First-principles data

At the PET-OMAD-S (machine-learned potential) level, InPS3 (Immm, #71) shows a shear modulus (Hill average) of 9.84 GPa, a Young's modulus (Hill average) of 25.11 GPa, a Poisson's ratio (Hill average) of 0.276, a longitudinal speed of sound in a polycrystal of 3.005 km/s, a transverse speed of sound in a polycrystal of 1.672 km/s and an elastic Debye temperature of 195.4 K.
According to DFT (PBEsol), PbSi6C7 (R3m, #160) has a shear modulus (Hill average) of 149.3 GPa, a Young's modulus (Hill average) of 357.4 GPa, an elastic constant C11 of 419.2 GPa, an elastic constant C12 of 102.3 GPa, an elastic constant C13 of 60.43 GPa and an elastic constant C33 of 484.6 GPa.